We ran DFT-r2SCAN on AlSbO4 (No. 65) (remark: without LO-TO splitting) and found that its ω_max(Γ) is 814 1/cm.